With r²SCAN, we obtain for Co6 Fe5 Si1 in Immm a formation energy per atom of -0.27 eV atom⁻¹.
With r²SCAN+rVV10, we obtain for H2 I4 Tl1 in P1 a formation energy per atom of -0.16 eV atom⁻¹.
With r²SCAN+U, we obtain for Ba1 Ni2 O7 Sn2 in I4/mmm a formation energy per atom of -1.92 eV atom⁻¹.
Calculations on NaBaBi in P-62m with r²SCAN+rVV10 yield a formation energy per atom of -0.97 eV atom⁻¹.
With r²SCAN+U, we obtain for O8 P2 Ti1 Yb1 in C2/m a formation energy per atom of -3.02 eV atom⁻¹.
With r²SCAN+rVV10, we obtain for Cs1 H1 S6 in P-1 a formation energy per atom of -0.38 eV atom⁻¹.
Calculations on Hf4 Ir3 Ru1 in I4/mmm with r²SCAN yield a formation energy per atom of -0.93 eV atom⁻¹.
Calculations on Ca2 Ga1 Mg3 in R-3m with r²SCAN yield a formation energy per atom of -0.22 eV atom⁻¹.
With r²SCAN, we obtain for Zr3AlCN in P-3m1 a formation energy per atom of -1.14 eV atom⁻¹.
With r²SCAN, we obtain for Ca2 La1 S4 Sc1 in P2/m a formation energy per atom of -2.27 eV atom⁻¹.
Calculations on F7 O1 V3 in C222₁ with r²SCAN+U yield a formation energy per atom of -3.02 eV atom⁻¹.
Calculations on Ca3Au4In4 in Immm with r²SCAN yield a formation energy per atom of -0.68 eV atom⁻¹.